DFT results

With TASK, we obtain for O-vacancy defect near the interface of an amorphous ZrO2 film on amorphous SiO2 (d = 1.4 Å from interface 2 into a-SiO2, first shell 2 Si / 1 Zr) (remark: one site in one model; the same calculation in HSE06 missed its lab check) an effective correlation energy U for defect charge q = +1 of -0.65 eV.
Calculations on monoclinic (P21/c) Hf0.5Zr0.5O2 with Sr on 3.12% of the cation sites, compensating vacancies on 1.56% of the O sites and uncompensated vacancies on 1.56% of the O sites (stress-free, one quasi-random Zr16Hf15SrO62 cell) with r2SCAN+rVV10 yield a ⟨Z*⟩ of Sr of 2.37 e, a ⟨Z*⟩ of Hf of 5.14 e, a ⟨Z*⟩ of Zr of 5.18 e and a ⟨Z*⟩ of O of -2.62 e.
With LAK with a full core hole on r2SCAN geometries, we obtain for an O atom (neighbours Ga at 1.86 Å (which has 4 O), Ga at 1.92 Å (5 O), Ga at 1.98 Å (6 O)) in amorphous Ga2O3 (a-Ga2O3) (pristine, quenched model 8, 1 eV broadening, energies calibrated against the measured ZnO peak) (remark: not checked against measurements; a learned potential made the glass) an O K-edge XANES peak height (absolute cross section, peak 1 of 2) of 1.24 Mb and a cross section at the 2nd of 2 maxima in the O K-edge NEXAFS of 0.87 Mb.
With r2SCAN+rVV10, we obtain for an unsupported 6-cation-layer ZrO2 (110) slab cleaved from the tetragonal P42/nmc phase (orientation given for a 3.6 × 3.6 × 5.2 Å bulk cell, top and bottom each with 1 × (O exchanged for 2 F) per 26 Å²) (remark: not checked against measurements; it may have no barrier to the lower form; only metastable) an energy relative to the most stable structure found for this film of 161 meV per cation.
With DD-PBE0 on HSE06 geometries, we obtain for a defect pair of a substitutional Y impurity at the Al site and an Al vacancy in AlN (charge 0, spin 3/2, about Cs symmetry, nucleus: Y with 5 N at 2.15 to 2.61 Å, part of the defect, 4.28 Å from the atom with the most spin) (remark: the isotropic part lacks core polarization) a ⁸⁹Y isotropic hyperfine coupling constant of 1.93 MHz and a ⁸⁹Y dipolar hyperfine coupling constant T (A∥ = A_iso + 2T) of -0.58 MHz.
Calculations on Zn on Hf's site in HfZrO4 (Pc) (polar orthorhombic phase, Hf and Zr in alternate (001) planes, charge -1, spin 1/2, about C1 symmetry, nucleus: O with 2 Zr at 2.05 to 2.14 Å and 1 Hf at 2.15 Å, 2.77 Å from the atom with the most spin) with r2SCAN on HSE06 geometries (remark: this charge is never the stable one; in a test radical the isotropic part was over 25% off the all-electron value) yield an isotropic part of the ¹⁷O hyperfine tensor of -6.46 MHz and a ¹⁷O anisotropic hfi parameter (A∥ − a)/2 of -4.99 MHz.
With DD-RSH-CAM, we obtain for Gd on Al's site in Al4Sb3As (P-43m) (an ordered alloy) an only thermodynamically stable charge state of 0.00 e.
Calculations on hafnium-doped rocksalt Zn0.67Mg0.33O, dopant site fraction 4.17%, compensating cation-vacancy site fraction 4.17% (unstressed, disorder represented by a single Zn28Mg16Hf2O48 quasirandom cell) with r2SCAN+rVV10 (remark: not checked against measurements) yield an a-axis lattice parameter of 4.252 Å.
Calculations on the close-packed B-type step (triangular microfacet) on the Ti-terminated (111) surface of TiN (Fm-3m, no. 225) (unreconstructed, one layer high, from the vicinal (331) surface with terraces 6.0 Å wide, lowest-energy edge termination in PBEsol at midway chemical potentials, whose least coordinated atom is Ti with 3 neighbours, with 0.67 more N atoms per period than the crystal and its terraces would have, for the N atom with 4 neighbours within 2.53 Å) with PBEsol yield an outward relaxation perpendicular to the vicinal surface relative to the bulk-terminated position of -0.06 Å and an average bond length change relative to bulk of -4.2 %.
Calculations on the aqueous cleavage of the Sc-O bond of Sc(OH)2(H2O)-OSi(OH)3 (a cluster model of a silicate of Sc) by HF2⁻ (3 further explicit waters, etchant at 1 mol/L, a path on which the metal first binds the new group) with r2SCAN-D4/SMD//B3LYP-D4 (remark: this method missed its lab check; the change with temperature is unreliable; the metal has fewer neighbors than in many solids, so may react far more easily than its film; the metal may hold too few waters; ωB97M-V's barriers on metals are below measured ones; forms with a further bridge, which can be much lower, were left out) yield a lg(k/s⁻¹) per bond from Eyring theory at 80 °C and c(etchant) = 1 mol/L of 6.9.
Calculations on an In atom (bonded to 6 O; 3.22 Å from the defect) at an O vacancy (charge +2; the missing O was bonded to 2 In and 1 Ga; nearest metals Ga at 1.9 Å, In at 2.5 Å, In at 2.8 Å, In at 3.2 Å and In at 3.6 Å) in amorphous In-Ga oxide (In:Ga = 2:1) with LAK on r2SCAN geometries (remark: such values missed their lab check, which had only other elements; a learned potential made the glass; includes a lasting rearrangement of the glass) yield an indium-115 quadrupolar coupling C_Q of 167 MHz.
Calculations on the O–vacancy pair in C (Fd-3m, no. 227) (Q = +1, S = 1/2, point group ~Cs) with PBEsol on HSE06 geometries (remark: may be spin-contaminated) yield a total spin-up minus spin-down population of the C atoms of 0.99 electrons and a total spin-up minus spin-down population of the O atoms of 0.01 electrons.